Experimentally, AgInTe2 (I-42d) has a smallest direct gap of 1.12 eV (300 K, absorption). Calculations on chalcopyrite AgInTe2 with HSE06 yield a calculated least direct gap of 0.98 eV.